DFT results

| Formula | Space group | System | Functional | Remark | Bond length d of the most stretched Ir–Ir pair at a tensile strain of 22.5% [Å] |
|---|---|---|---|---|---|
| cubic Ir | Fm-3m, #225 | [111] tensile test under a steady hydrostatic tensile preload of 2 GPa, otherwise free to deform, stress and strain zeroed after preloading | r2SCAN meta-GGA | past the first instability in r2SCAN | 3.120 |